First-principles data

[r²SCAN] Y4GeAs2S in P2/m: average volume per atom = 24.1 Å3/atom
[r²SCAN] La2SiO4Se in #57: electron effective mass along a = 4.9 m_0, effective electron mass in the b direction = 6.5 m_0, electron effective mass along c = 11 m_0
[r²SCAN] C12H12Br2N4O3 in #4: band gap E_g neglecting spin-orbit coupling (r2SCAN) = 3.62 eV
[r2SCAN + SOC] KAlP2S7 in #5: hole-band spin splitting = 4 meV, SOC-induced conduction-band spin splitting = 0.00 meV
[r²SCAN] TaRu6In5 in Cmmm: intensity reflection coefficient at 450 nm = 49 %, intensity reflection coefficient at 550 nm = 47 %, intensity reflection coefficient at 633 nm = 46 %, intensity reflection coefficient at 650 nm = 45 %
[r²SCAN] Zn2SnGeN4 in Pmn21: electron occupation of the 4s subshell per germanium atom = 0.9, VBM-referenced center of mass of the occupied Ge 4s partial DOS = -10.85 eV, electron occupation of the 4p subshell per germanium atom = 1.2, VBM-referenced center of mass of the occupied Ge 4p partial DOS = -4.52 eV, electron occupation of the 2p subshell per nitrogen atom = 4.5, VBM-referenced center of mass of the occupied N 2p partial DOS = -3.22 eV
[r²SCAN] MgZrCoIr in #216: formation enthalpy = -0.51 eV atom⁻¹
[r²SCAN] Pu3Al in Pm-3m: total magnetic moment per atom = 4.39 μB per atom
[r2SCAN + SOC] Rb2PdI2Br2 in #25: hole-band spin splitting = 0.00 meV, SOC-induced conduction-band spin splitting = 0.00 meV
[HSE06] Rb4OsO4 in #12: calculated minimum direct band gap = 2.17 eV
[r²SCAN] CuNi2Se4 in #227: DOS(E_F) = 0.46 per eV per atom
[r²SCAN] SrMgIn2Ga2 in #164: shear elastic modulus = 10.9 GPa, E = 30.1 GPa, Poisson's coefficient ν = 0.38, calculated density = 5.46 g/cm^3, B = 40.0 GPa, universal anisotropy index A^U = 9.1
[r2SCAN+U shifted to the HSE06 gap] Sm2Mo2O7 in #88: n(E ⊥ c) at 589 nm = 2.33, refractive index n_c at 589 nm = 2.35
[r²SCAN] Rh2CuSn4 in R-3m: unscreened plasma energy of the conduction electrons = 5.99 eV, minimum unscreened plasma energy over polarizations = 4.52 eV, first (lowest) plasmon energy = 14.78 eV, plasmonic FOM (−Re ε/Im ε) at 633 nm = 0.17, percentage of solar radiation absorbed by an opaque slab = 38 %, VLT (10 nm film) = 27 %
[r²SCAN] BaPt2Si in #62: NN Pt–Si separation = 2.35 Å, NN Ba–Pt separation = 3.27 Å
[r²SCAN] Ac2O2S in P-3m1: V_zz(Ac) = -0.60 ×10²¹ V/m², EFG asymmetry (Ac) = 0.00, V_zz(O) = -0.96 ×10²¹ V/m², EFG asymmetry (O) = 0.00, absolute value of the nuclear quadrupole coupling constant of oxygen = 0.591 MHz, highest ν_NQR(O) = 0.177 MHz